{"formula": "ordered In0.2Al0.8As0.4Sb0.6", "sg": "Cm, monoclinic", "xc": "PBEsol", "remark": "doubtful", "electron effective mass [mₑ]": 0.25}
{"formula": "NbRbO3", "sg": "R3m, rhombohedral", "xc": "MVS", "electron effective mass [mₑ]": 1.40}
{"formula": "Pb2SrI2Br4", "sg": "Pm, monoclinic", "xc": "rVV10", "electron effective mass [mₑ]": 0.43}
{"formula": "HgLi2SiSe4", "sg": "I-42m, tetragonal", "xc": "r2SCAN+rVV10", "electron effective mass [mₑ]": 0.19}